DFT results

DFT (PBEsol) run on 312 MAX phase Ti3C2Ge finished: heat of formation = -0.94 eV per atom